DFT results

crystal	space group	system	theory	theoretical band gap [eV]
Ti$_{2}$CSn MAX phase	P6$_{3}$/mmc, no. 194	biaxially strained by +1.6% in the (0001) plane	PBEsol	0.00